GB self-diffusion in hcp Ru (along the (10-12)[1-210] symmetric tilt GB) | r²SCAN (remark: this method missed its lab check) | diffusion barrier of the Ru vacancy along [1-210]: 2.05 eV | diffusion barrier of the Ru vacancy along [10-1-1]: 2.53 eV | Em(Ru_i) along [1-210], self-interstitial: 0.15 eV
β-Si3N4(0001) functionalized with NH2 at 6.0/nm² and NH at 6.0/nm², band of the scissor of NH2 bonded to Si (6 modes per cell) at the reacting site after the step N-H* + MoCl5 → N-MoCl4* + HCl, 1.5 nm² cell | rev-vdW-DF2 (remark: such values missed their lab check in r2SCAN+rVV10; the product may have lower forms) | intensity-weighted mean harmonic frequency: 1504 1/cm
exchange reaction Ga(CH3)3(g) + Si2H6(g) → GaH(CH3)2(g) + CH3SiH2SiH3(g) | r²SCAN-D4//ωB97X-D3(BJ) (remark: not checked against measurements) | activation enthalpy at 298 K relative to the separated reactants on the singlet surface: 96.2 kJ mol⁻¹
the gas-phase ion-pair formation e⁻ + Rh(thd)(CO)2 → Rh(thd)(CO)⁻ + CO⁺ + e⁻, thd: 2,2,6,6-tetramethyl-3,5-heptanedionato | r²SCAN-D4//ωB97X-D3(BJ) (remark: not checked against measurements) | 0 K thermochemical threshold energy: 14.63 eV
gas-phase reaction Mo(MeCp)(CO)(NO) + Si(OH)2(OSiH3)2 → MoH(OSi(OH)(OSiH3)2)(MeCp)(CO)(NO), second reactant: a molecular model of a geminal silanol; surface modeled: silica | ωB97X-D3(BJ) | Hirshfeld charge q_Mo in reactant 1: 0.43 e | r(H-O) for the reacting bond of reactant 2: 0.96 Å | Mayer bond order of the second reactant's reacting hydrogen–oxygen bond: 0.93
clean RuAl(110) with adsorbed O2, coverage 1.00 per nm², intact | r²SCAN+rVV10 (remark: at best metastable, as a reacted form is lower in r2SCAN+rVV10) | d_min(O_ads-Ru_surf): 1.93 Å | largest change in oxygen-oxygen bond length on adsorption: 0.178 Å
atomic Si on the Al(111) surface, 2.0 Si atoms/nm², most stable site | rev-vdW-DF2 | maximum displacement of the host atoms: 0.11 Å | elastic energy of the host crystal: 0.09 eV
interstitial metal atom, In, in organosilicate low-k dielectric (SiCOH) with [CH3]/[Si] = 2/3, charge +1, mean over cells | DD-PBE0 on r²SCAN geometries (remark: not checked against measurements; the glass is a bond-switching model) | energy barrier to migrate 10 Å from the most stable site: 0.78 eV